r²SCAN predicts that the (111) surface of Pd3Pb (Pm-3m) has a work function φ of 4.53 eV.

PBE predicts that cubic Ac-Sn compound Ac3Sn(110) (Pm-3m, no. 221) has a work function φ of 2.56 eV.

PBE gives orthorhombic lithium barium lanthanum germanide Li2BaLaGe3(111) (Cmcm, no. 63) a work function φ of 2.81 eV.

PBE gives the (010) surface of C49 TiSi2 (Cmcm) a work function φ of 4.18 eV. Measurements on TiSi2 (Fddd) find a work function of 4 eV.

r²SCAN gives the (111) surface of YPd2Sb (Fm-3m) a work function φ of 4.62 eV.

r2SCAN+rVV10 predicts that orthorhombic BaNi2GeSi(100) (Amm2, no. 38) (non-spin-polarized) has a work function φ of 1.64 eV.

r2SCAN+rVV10 predicts that cubic Y-Mg-Os compound Y2MgOs(210) (Fm-3m, no. 225) has a work function φ of 3.28 eV.

r2SCAN+rVV10 gives trigonal hafnium copper arsenide HfCu2As2(0001) (P-3m1, no. 164) a work function φ of 4.94 eV.

r2SCAN+rVV10 predicts that hexagonal Ba-Au compound BaAu2(20-21) (P6/mmm, no. 191) has a work function φ of 3.22 eV.

r²SCAN gives the (102) surface of ThCr2Si2-type BaPd2As2 (I4/mmm) a work function φ of 3.82 eV.

PBE predicts that tetragonal La-Ir-Al compound LaIr2Al2(101) (P4/nmm, no. 129) has a work function φ of 3.33 eV.

r2SCAN+rVV10 predicts that cubic nickel disilicide(110) (Fm-3m, no. 225) (non-spin-polarized) has a work function φ of 4.65 eV. In the lab, NiSi2 (Fm-3m) shows a work function of 5.03 eV.